Calculated properties

Calculations on the (031) surface of FeCoB (space group Fmmm) with r2SCAN meta-GGA yield a surface energy of 2.82 J/m².
Calculations on ordered Ge0.9Si0.1 (space group I-4) (temperature: 300) with r2SCAN meta-GGA yield a lattice thermal conductivity in its best direction at 300 K by the Boltzmann equation in r2SCAN of 41.88 W/(m K), a mean lattice thermal conductivity with one isotope of each element at 300 K by the Boltzmann equation in r2SCAN of 46.05 W/(m K), a share of the heat-carrying phonons' scattering that is by four-phonon collisions at 300 K by the Boltzmann equation in r2SCAN of 6.4 %, a free path beyond which half of the heat is carried at 300 K by the Boltzmann equation in r2SCAN of 448.1 nm, a lattice thermal conductivity along a at 300 K by the Boltzmann equation in r2SCAN of 41.88 W/(m K) and a lattice thermal conductivity along b at 300 K by the Boltzmann equation in r2SCAN of 41.88 W/(m K).
With r2SCAN meta-GGA, we obtain for Nb3Sb (space group Pm-3n) a bulk modulus of 181 GPa.
Calculations on thionyl fluoride (space group Cm) with HSE06 hybrid DFT yield a theoretical least direct gap of 7.30 eV.
With r2SCAN meta-GGA, we obtain for Ni3PdO8 (space group R-3m) (temperature: 300) a lattice thermal conductivity in its best direction at 300 K by the Boltzmann equation in r2SCAN of 94.30 W/(m K), a mean lattice thermal conductivity with one isotope of each element at 300 K by the Boltzmann equation in r2SCAN of 94.43 W/(m K), a share of the heat-carrying phonons' scattering that is by four-phonon collisions at 300 K by the Boltzmann equation in r2SCAN of 2.0 %, a free path beyond which half of the heat is carried at 300 K by the Boltzmann equation in r2SCAN of 193.8 nm, a lattice thermal conductivity along a at 300 K by the Boltzmann equation in r2SCAN of 78.96 W/(m K) and a lattice thermal conductivity along b at 300 K by the Boltzmann equation in r2SCAN of 78.96 W/(m K).
Calculations on CuMg4V3O12 (space group I-42d) with HSE06 hybrid DFT yield a magnetic moment of 0.00 μB per atom.
With phonons at Γ and the response to a field (r2SCAN), we obtain for SrPt2As2 (space group P21/c) (temperature: 600, bands: hse06, carriers: electrons, doping: 19) a static permittivity, as AMSET was given it of 22.0 and a polar phonon's effective energy of 14 meV.
With r2SCAN+rVV10, we obtain for the (012) surface of Rb2CdGeTe4 (space group Fddd) a surface energy of 0.23 J/m².
With r2SCAN meta-GGA, we obtain for Fe3Al4Ti9N16 (space group P3m1) (wavelength: 555, thickness: 200) a least plasma energy over polarisations of 0.01 eV, a ratio of the second-greatest to the greatest of the three principal plasma energies of 0.85, a reflectance at 555 nm of 25 %, a plasmonic quality −ε1/ε2 at 555 nm of 0.00, a lightness L* of 58 and a redness a* of 8.
Calculations on AlBPN (space group R3m) with r2SCAN meta-GGA yield a shear modulus of 128 GPa and a Young's modulus of 310 GPa.
With Meep, on r2SCAN, we obtain for ditantalum boride (space group P42/mnm) a wire-grid extinction ratio at 365 nm of 33.3 dB and a wire-grid transmittance at 365 nm of 64 %.
With r2SCAN meta-GGA, we obtain for Ti2InB2 (space group P-6m2) a formation energy of -0.80 eV per atom.
Calculations on Sm3Ni6Sb5 (space group P21/m) with r2SCAN+rVV10 yield a bulk modulus of 110 GPa.
Calculations on RbBaSb (space group P63/mmc) with r2SCAN, at 300 K with vibrations yield a volume at 300 K with vibrations by r2SCAN of 41.49 Å³ per atom.
Calculations on the (102) surface of ordered TcGa0.5Al0.5Ge0.5Si0.5 (space group P4mm) with r2SCAN meta-GGA (remark: may be polar) yield a surface energy of 2.20 J/m².
With HSE06 with spin-orbit coupling where it matters, at 300 K, we obtain for K6NaMg7H8F13 (space group P4mm) a density-of-states mass of the holes in HSE06 of 0.96 mₑ.
Calculations on Na2Gd3VW4O20 (space group I-4) with r2SCAN, with HSE06's ε∞ yield a highest vibration at Γ, with the longitudinal shift of 939 cm⁻¹ and a width of negative permittivity between 770 and 1250 cm⁻¹ of 88 cm⁻¹.
Calculations on BaLaHfIrS6 (space group P21) with HSEsol yield a magnetic moment of 0.00 μB per atom.
Calculations on Ag2CdGeTe2Se2 (space group C2) with HSE06 with spin-orbit coupling where it matters, over all directions yield an electron effective mass of 0.11 electron masses.
With DFT (PBEsol), we obtain for In8AsO8 (space group Fm-3m) a volume of 17.1 Å³ per atom.
With r2SCAN+rVV10, we obtain for Sn5PoTe4 (space group I4mm) a bulk modulus of 37 GPa.
Calculations on ordered Cs2Si2Te1.5Se3.5 (space group Cc) with r2SCAN+rVV10 yield a volume of 36.4 Å³ per atom.
With r2SCAN meta-GGA, we obtain for Li3O (space group R-3c) a volume of 17.7 Å³ per atom.
Calculations on the (110) surface of Bi3AlO6 (space group Cmc21) with r2SCAN meta-GGA yield a surface energy of 0.36 J/m².